Calculated properties

Co2 Cu1 Ru3(010) slab (space group Amm2), 6.6 Å slab; PET-OMat-S (machine-learned potential); surface energy per unit area: 2.53 J m-2
SiSn (space group P2/m), neutral Sn interstitial, 24-atom cell, Sn-rich; PET-OMAD-S (machine-learned potential); energy of formation: 1.58 eV
Al1 Lu2 Nb1 O7 (space group Cm), V_Lu^0, simulation box of 33 atoms; DFT (PBEsol); maximum atom-resolved spin moment: 0.613 μB
Cr2 Mn3 Ta1 (space group Cmmm); PET-OMat-S (machine-learned potential); v_t (polycrystal): 3.013 km s⁻¹; elastic Debye temperature θ_D: 432.6 K
Co2AgAl4 (space group R3m); EAM (force field) (remark: doubtful: it relaxed to a cell whose proportions differ from the given one's by over 8%); V/N: 15.1 Å^3/atom
Mg1 Pt1 Sc1(10-10) slab (space group P-62m), 18.4 Å slab; r2SCAN meta-GGA; surface energy per unit area: 1.30 J m-2
Ge2 Pd7 Sn1(100) slab (space group I4/mmm), 6.0 Å slab; r2SCAN+SOC; density of states N(E) averaged over approximately E_F ± 0.2 eV: 0.343 states/eV per atom
Ir1 Np1 Sn1(10-10) slab (space group P-62m), 6.3 Å slab; DFT-LDA; work function: 3.46 eV
Ni3 Ta2 (space group P4/nmm); PET-OMat-S (machine-learned potential); V/N: 13.7 Å^3/atom
Ir6 Sc5 Sn1 (space group C2/m); DFT (PBEsol); density of states N(E) averaged over approximately E_F ± 0.4 eV: 0.314 states/eV per atom
N2 Sc1 Y1 (space group Pmm2), Si_N (site 6 of 8), 1 in every 16 substituted; HSE06 hybrid DFT; energy of substitution: 7.27 eV
Hf1 S4 Sn1 (space group P21/m), 2D slab, 2-layer slab; rev-vdW-DF2; cleavage energy: 0.31 J m-2